Calculated properties

1. (100) CdHg2SeTe2 surface [Imm2, no. 44], 4.5 Å slab: r²SCAN specific surface energy 0.17 J/m2
2. Hf2Co3Si4 [P21/c], (001) surface, 9.6 Å film: MACE-MPA-0 (machine-learned potential) specific surface energy 2.27 J/m2